Simulation summary

1. deprotonation of [Hf(C<sub>2</sub>H<sub>5</sub>NO<sub>2</sub>)(OH)<sub>4</sub>(H<sub>2</sub>O)] in water to give [Hf(C<sub>2</sub>H<sub>4</sub>NO<sub>2</sub>)(OH)<sub>4</sub>]⁻, H<sub>2</sub>O and H⁺, ligand, in any protonation state: glycinate: PBE0-D3(BJ)/SMD//B3LYP-D4 with no outer waters and a literature proton hydration energy (remark: the same calculation in ωB97M-V/SMD missed its lab check; the method's mean absolute error on like measurements is 4.1 log units) pKa value at 25 °C 5.9
2. the aqueous conversion of [Ce(NH3)(H2O)8]³⁺ (tricapped trigonal prismatic, doublet) to [Ce(NH3)(H2O)7]³⁺ (square antiprismatic, doublet), balanced by liquid water: LC-ωPBE-D3(BJ)/SMD//B3LYP-D4 with no outer waters (remark: not checked against measurements) ΔG°(25 °C) -9.8 kJ mol⁻¹
3. clean (110) surface of molybdenum, reaction SiMe3(OMe) → SiMe3* + OMe* (SiMe3(OMe) = methoxytrimethylsilane), 1.12 nm² periodic slab model: r2SCAN+rVV10 (remark: this method missed its lab check on barriers) surface reaction barrier starting from the adsorbed state 0.39 eV, transition-state level, with the zero of energy at the separated reactants -0.66 eV
4. pristine RuAl(110), C atom (in C5H5; bonded to H and 2 C, and to Ru of the surface; one of 5 alike) of reacted MgCp2 (split into C5H5Mg (on Al and Ru) and C5H5 (on Ru)), surface coverage 1.00 nm⁻²: PBEsol ΔSCF on r2SCAN+rVV10 geometries (remark: not checked against measurements; other products may be lower) core-level C 1s binding-energy shift (relative to C bonded to H, 2 C and Mg in gaseous MgCp2, after adding the adsorbate-free surface's work function) -0.85 eV
5. polar orthorhombic (Pca21) ZrO2 with Gd on 6.25% of the cation sites and Nb on 6.25% of the cation sites, stress-free, one quasi-random Zr28Gd2Nb2O64 cell, uniform polarization reversal with the polar and spacer layers swapping roles: r2SCAN+rVV10 mean anion shift relative to the cation sublattice 0.574 Å, effective charge of an anion over its travel -1.98 e
6. reaction 1/2 [RhCl(CO)2]2(g) + 1/6 B2H6(g) → Rh(s) + 1/3 BCl3(g) + 2 CO(g) + 1/2 H2(g): ωB97M(2) with measured sublimation enthalpies (remark: the same calculation in ωB97M-V missed its lab check) reaction enthalpy ΔH at T = 298 K 0.62 eV
7. electron-impact cracking of Y(NH<sub>2</sub>)<sub>2</sub> gas to Y(NH<sub>2</sub>)⁺ + NH<sub>2</sub> + 2e⁻: ωB97M-V//ωB97X-D3(BJ) (remark: not checked against measurements) thermodynamic threshold energy at 0 K 9.66 eV
8. missing O atom near the interface of amorphous HfO<sub>2</sub> with amorphous InGa<sub>3</sub>Zn<sub>2</sub>O<sub>8</sub>, with the Fermi level at the a-InGa<sub>3</sub>Zn<sub>2</sub>O<sub>8</sub> VBM and O<sub>2</sub> molecules as reference state, 4.4 Å into a-HfO<sub>2</sub> from interface 1, 3 hafnium neighbors: HISS (remark: one site in one model; not checked against measurements) E<sub>form</sub>(q = +1) 1.61 eV, E<sub>form</sub>(q = 0) 6.87 eV
9. a free-standing (111) film of 5 cation layers cut from polar orthorhombic (Pca21) ZrO2, polar axis c, with 1 H2O taken up on each face per 46 Å² cell: one-shot HSE06 on r2SCAN+rVV10 orbitals and geometries (remark: not checked against measurements; it may have no barrier to the lower form; sensitive to the arrangement of H; only metastable; the k-mesh can miss a band edge) bulk-referenced electron affinity (positive polarization face) 1.60 eV, bulk-referenced electron affinity (negative polarization face) 3.15 eV
10. amorphous indium gallium oxide with an atomic In:Ga ratio of 2:1, O atom (neighbours Ga at 2.04 Å (which has 6 O), In at 2.12 Å (5 O), In at 2.19 Å (6 O), In at 2.26 Å (7 O)), non-defective cell, melt-quench realization 2: r2SCAN ΔSCF (remark: not checked against measurements; a learned potential made the glass) O 1s core-level binding energy shift relative to the O average in the defect-free film 0.46 eV
11. electron-impact cracking of AlH<sub>2</sub>(NCO) gas to AlH<sub>2</sub>⁺ + NCO + 2e⁻: r2SCAN-D4//ωB97X-D3(BJ) (remark: not checked against measurements) thermodynamic threshold energy at 0 K 12.44 eV
12. InGaZnO<sub>4</sub> in the amorphous phase, O atom (bonded to 1 Ga and 2 Zn; 3.32 Å from the defect) at an O vacancy holding one H (charge +1; as H on metal; the missing O was bonded to 1 In, 2 Ga and 1 Zn; nearest metals Ga at 1.8 Å, Zn at 2.1 Å, In at 2.3 Å, Ga at 2.3 Å and Ga at 3.4 Å): HSE06 on r2SCAN geometries (remark: such values missed their lab check; a learned potential made the glass) C_Q (e²qQ/h) of ¹⁷O -4.53 MHz
13. S adsorbed on clean Ru(0001), coverage 7.9 nm⁻², in-plane supercell area: 0.76 nm2: r2SCAN+rVV10 (remark: this method missed its lab check on level shifts) WF 5.16 eV, ΔWF vs. unmodified surface 0.09 eV
14. baddeleyite-type hafnia, molybdenum interstitial (Mo<sub>i</sub>), net spin moment: 0 μB for charge 0, 1 μB for charge -1, metastable defect configuration for charge 0: DD-r2SCAN (0/−1) CTL above the VBM 5.28 eV, (0/−1) CTL below the CBM 1.30 eV
15. gas-phase reaction MoH5 → MoH4 + H: a collision-limit estimate on ωB97M-V//PBE0-D3(BJ) (remark: not checked against measurements) common logarithm of an upper bound on the high-pressure-limit rate constant in s⁻¹ at 200 °C -7.3, common logarithm of an upper bound on the high-pressure-limit rate constant in s⁻¹ at 300 °C -3.3, common logarithm of an upper bound on the high-pressure-limit rate constant in s⁻¹ at 400 °C -0.5
16. TaAs (I41md), free-standing 0.59 nm thick (001) film, 4 atomic layers, unlike faces with the top one Ta-terminated: RPBE on rescaled r2SCAN geometries largest local magnetic moment on any atom 0.27 μ_B, lowest signed atom-resolved magnetic moment (positive along the largest moment) -0.02 μ_B, sum of local magnetic moments per 4-atom cell 0.25 μ_B
17. polar orthorhombic (Pca21) Hf<sub>0.5</sub>Zr<sub>0.5</sub>O<sub>2</sub> with Te on 12.5% of the cation sites, zero external stress, one special quasi-random Hf<sub>14</sub>Zr<sub>14</sub>Te<sub>4</sub>O<sub>64</sub> cell, domain-wall-free switching with interchange of the spacer and polar layers: r2SCAN+rVV10 (remark: another path to the same state is lower) volume per cation at the transition state 37.04 Å³, calculated band-gap energy (at the transition state) 3.3 eV
18. amorphous indium zinc oxide with an atomic In:Zn ratio of 1:5, Zn atom (bonded to 4 O; 2.20 Å from the defect) at an O vacancy holding one H (charge +1; as H on metal; the missing O was bonded to 1 In and 4 Zn; nearest metals Zn at 1.8 Å, Zn at 2.2 Å, In at 2.2 Å, Zn at 2.6 Å and Zn at 2.7 Å): r²SCAN (remark: not checked against measurements; a learned potential made the glass; without the cell's charged background, about 0.2 eV higher per unit of positive charge; with the core hole its sign may differ) initial-state zinc 1s core-electron binding energy minus its mean value in the film without defects -0.07 eV, ΔE<sub>B</sub>(Zn 1s, initial state) with respect to the same site in the defect-free cell -0.11 eV
19. Sc/F co-substituted rutile TiO<sub>2</sub> (1 Ti-site Sc and 1 O-site F per 8 f.u.), stress-free Imm2 phase, lowest-energy configuration sampled, parent rutile axes ordered a ≤ b: r2SCAN+rVV10 (remark: this method missed its lab check; undoped rutile TiO2 comes out much too soft) soft phonon frequency for polarization along a 98 1/cm, soft-mode frequency (E ∥ b) 98 1/cm, wavenumber of the soft transverse optical phonon polarised along c 135 1/cm, soft-mode fraction of the ionic dielectric constant along a 0.16, fraction of the b-axis ionic permittivity due to the soft mode 0.16, soft-mode dielectric strength normalised to the sum over all polar phonons (E ∥ c) 0.19
20. Pbcn-phase HfO<sub>2</sub> with Ce substituting 3.12% of the cations, fully relaxed, single Hf<sub>31</sub>CeO<sub>64</sub> SQS: LDA (remark: not checked against measurements) calculated band-gap energy (counting any defect levels) 2.4 eV
21. RuSi (ruthenium monosilicide) (Pm-3m, No. 221), ruthenium on the silicon site (Ru<sub>Si</sub>): PBEsol + defect scattering theory (remark: not checked against measurements) dρ_0/dc (c → 0) 25.4 μΩ cm per at.%
22. HfZrO<sub>4</sub> (HZO) (Pc, No. 7), oxygen vacancy next to carbon incorporated on the oxygen sublattice (V<sub>O</sub>–C<sub>O</sub>), polar orthorhombic phase, Hf and Zr in alternate (001) planes, charge -1, spin 1/2, on the O site with 1 Hf and 2 Zr at a mean 2.11 Å and the O site with 2 Hf and 2 Zr at a mean 2.19 Å, about C1 symmetry, nucleus: O with 2 Zr at 2.06 to 2.20 Å and 1 Hf at 2.09 Å, 3.73 Å from the atom with the most spin: HSE (remark: this charge is never the stable one) ¹⁷O A<sub>iso</sub> -7.39 MHz, anisotropic part b of the ¹⁷O hyperfine interaction (A∥ = a<sub>iso</sub> + 2b) -2.43 MHz, ¹⁷O quadrupole coupling constant 1.52 MHz, quadrupole asymmetry parameter 0.50, spin density integrated over the atom's Voronoi cell 0.038 electrons, spin-up minus spin-down s occupation in the atom's PAW sphere 0.001 electrons
23. gas-phase reaction Ga(OEt) → GaH + MeCHO: PBE0-D3(BJ) (remark: not checked against measurements) reaction enthalpy change, ΔH<sub>rxn</sub> (298 K) 197.7 kJ mol⁻¹, reaction entropy at 298 K and 1 bar 139 J/(mol K)
24. F⁺ fragment ion production via e⁻ + AlF(OH)<sub>2</sub> → Al(OH)<sub>2</sub> + F⁺ + 2e⁻ in the gas phase: CCSD(T)//ωB97X-D3(BJ) (remark: not checked against measurements) thermodynamic threshold energy at 0 K 24.13 eV
25. gas-phase reaction AuCl(CO) → AuCl + CO: ωB97M(2)//PBE0-D3(BJ) (remark: this method missed its lab check) bond dissociation enthalpy at 298 K 217.9 kJ mol⁻¹
26. amorphous In-Ga-Zn-O (In:Ga:Zn = 1:1:2), O atom (bonded to 1 In and 3 Zn; 2.69 Å from the defect) at interstitial H (charge -1; as H on metal; nearest metals In at 1.8 Å, In at 2.0 Å, In at 2.9 Å, Zn at 3.0 Å and Zn at 3.0 Å): HSE06 on r2SCAN geometries (remark: such values missed their lab check; a learned potential made the glass; usually not the lowest form at this charge; includes a lasting rearrangement of the glass) C_Q (e²qQ/h) of ¹⁷O 2.12 MHz
27. wurtzite-structure Al<sub>0.67</sub>Sc<sub>0.33</sub>N with 16.7% of its cation sites occupied by Y, (0001) film, biaxial strain ε = +1%, one quasi-random cation arrangement in an Al<sub>24</sub>Sc<sub>16</sub>Y<sub>8</sub>N<sub>48</sub> cell: r2SCAN+rVV10 (remark: not checked against measurements) clamped static relative permittivity perpendicular to the c axis 10.79, static dielectric tensor component ε<sub>33</sub> at fixed strain 17.03
28. the gas-phase addition MoO2I2 + H2 → Mo(OH)2I2: ωB97X-D3(BJ) Mo Hirshfeld charge (first reactant) 0.75 e, r_H–H (reacting bond, reactant 2) 0.76 Å, Mayer bond index of the reacting H–H bond of the second reactant 1.00
29. gaseous NH, name: imidogen: B2GP-PLYP-D3(BJ)//ωB97X-D3(BJ) (remark: not checked against measurements) vertical ionization energy 13.55 eV, vertical electron affinity 0.24 eV, EA_ad 0.24 eV, anion VDE 0.24 eV
30. near-interfacial oxygen vacancy in the HfO<sub>2</sub>/GaN(0001) system, GaN(0001)/a-HfO<sub>2</sub>, Ga face, interface 1, 2.5 Å into a-HfO<sub>2</sub>, site coordinated by 3 Hf: HISS (remark: one site in one model; one charge is only metastable; a lower structure may be missing; the same calculation in HSE06 missed its lab check) +2/+1 CTL relative to the GaN VBM 4.12 eV
31. Nb (Im-3m), free-standing 1.15 nm thick (111) film, 12 atomic layers, 300 K, current along [1-21]: PBEsol on rescaled r2SCAN geometries (remark: not checked against measurements; functionals differ widely on its moments) ballistic electrical conductance per unit width with a rigid -0.2 eV shift of the Fermi level 12.2 G₀/nm, ballistic electrical conductance per unit width with a rigid -0.1 eV shift of the Fermi level 8.36 G₀/nm, ballistic electrical conductance per unit width with a rigid +0.1 eV shift of the Fermi level 7.72 G₀/nm, ballistic electrical conductance per unit width with a rigid +0.2 eV shift of the Fermi level 8.41 G₀/nm
32. CH<sub>3</sub> on CoAl(110) with mixed Al/Co termination, periodic surface cell of 0.91 square nanometres: optB88-vdW//rev-vdW-DF2 (remark: not checked against measurements) mean adsorption energy per adsorbate at 9.9 per nm² (negative values mean binding) -1.67 eV, mean adsorption energy per adsorbate at 11.0 per nm² (negative values mean binding) -1.49 eV